Simulation summary

[PET-OMat-S+D3(BJ) (machine-learned potential)] LuBi2O4Cl (space group P4/mmm), -1.5% biaxial strain in the (001) plane, other dimensions held: energy relative to the unstrained cell = 6.555 meV/atom, mean in-plane stress, positive in tension = -4.479 GPa
[SCAN] MgCu2SnTe4 (space group I-4), -1.5% uniaxial strain along [001]: energy relative to the unstrained cell = 0.865 meV/atom, uniaxial stress, positive in tension = -0.552 GPa
[PBE] KSrCO3F (space group P-6m2), +3% biaxial strain in the (11-20) plane, other dimensions held: energy relative to the unstrained cell = 7.652 meV/atom, mean in-plane stress, positive in tension = 2.580 GPa
[CHGNet 0.3.0+D3(BJ) (machine-learned potential)] cubic LaAlO3 (space group Pm-3m), -1.5% uniaxial strain along [110]: energy relative to the unstrained cell = 2.111 meV/atom, uniaxial stress, positive in tension = -4.140 GPa
[PBE+D3(BJ)] InSbSeTe2 (space group R3m), +1.5% uniaxial strain along [1-100], other dimensions held: energy relative to the unstrained cell = 1.515 meV/atom, uniaxial stress, positive in tension = 1.102 GPa
[PET-OMAD-S (machine-learned potential)] CdAs2O6 (space group P-31m), +2% biaxial strain in the (0001) plane: energy relative to the unstrained cell = 10.48 meV/atom, mean in-plane stress, positive in tension = 7.289 GPa
[rigid-ion Morse (force field)] BaSrTi2O6 (space group Amm2), +1.5% uniaxial strain along [010] (remark: doubtful): energy relative to the unstrained cell = 1.164 meV/atom, uniaxial stress, positive in tension = 1.988 GPa
[PBE] monoclinic ZrMo2O8 (space group C2/c), -1% uniaxial strain along [100]: energy relative to the unstrained cell = 0.323 meV/atom, uniaxial stress, positive in tension = -0.766 GPa
[SevenNet-0 (machine-learned potential)] TiIn (space group P4/mmm), +1.5% uniaxial strain along [100]: energy relative to the unstrained cell = 0.243 meV/atom, uniaxial stress, positive in tension = 0.267 GPa
[AM05] vacancy-ordered double perovskite Cs2SnCl6, +1.5% biaxial strain in the (001) plane: energy relative to the unstrained cell = 0.397 meV/atom, mean in-plane stress, positive in tension = 0.179 GPa
[PET-OMat-S (machine-learned potential)] Mn2PtNi5 (space group Pmmm), +1% uniaxial strain along [100]: energy relative to the unstrained cell = 0.529 meV/atom, uniaxial stress, positive in tension = 1.490 GPa
[PET-OMat-S (machine-learned potential)] GaAlPSb (space group R3m), +1.5% biaxial strain in the (10-10) plane: energy relative to the unstrained cell = 4.030 meV/atom, mean in-plane stress, positive in tension = 1.699 GPa
[PW91] Ge3Si (space group P3m1), -4.5% biaxial strain in the (0001) plane, other dimensions held: energy relative to the unstrained cell = 59.00 meV/atom, mean in-plane stress, positive in tension = -10.16 GPa
[r²SCAN] ZnCu2 (space group I4/mmm), +2% biaxial strain in the (001) plane (remark: doubtful): energy relative to the unstrained cell = 0.940 meV/atom
[PET-OMat-S+D3(BJ) (machine-learned potential)] HgClI (space group P-4m2), +3% shear strain between [100] and [001]: energy relative to the unstrained cell = 0.127 meV/atom, shear stress = 0.075 GPa
[GFN1-xTB (tight binding)] PbSi5C6 (space group P3m1), -0.8% biaxial strain in the (10-10) plane: energy relative to the unstrained cell = 2.017 meV/atom, mean in-plane stress, positive in tension = -3.343 GPa